DFT results

crystal, space group, case, functional, remark, result
Ba2P7I, "P21/m, #11", "neutral P-site vacancy (VP) (site 5 of 5), 40-atom cell, from the pure elements", DFT-r2SCAN, -, energy of formation 2.17 eV
PtZn7Ag, Fmm2, -, PET-OMat-S (machine-learned potential), -, V/N 15.1 A^3/atom
AgYMg2, "Imm2, #44", -, DFT (LDA), -, calculated band gap 0.00 eV
Ga3Cu2Sc3, "Cmcm, #63", -, HLE17, -, N(E) within ~0.4 eV of EF 0.796 states/eV per atom
MoCoGa, F-43m, "(110) surface, 5.9 Å film", WC, -, workfunction 4.46 eV
V3Ca2O8, "C2/m, #12", -, DFT-HSE06, -, net magnetic moment μ 0.23 μB/atom
Al5Cu, "P4/mmm, #123", "Ga dopant on an Al site (GaAl) (site 1 of 3), 1 in 20", DFT (LDA), doubtful: it includes the strain energy of another functional's geometry, substitution energy 0.03 eV
MgY2Pd3Al4, P-4m2, "neutral Al vacancy (site 1 of 3), 30-atom cell", DFT-PBEsol, -, N(E) within ~0.4 eV of EF 0.559 states/eV per atom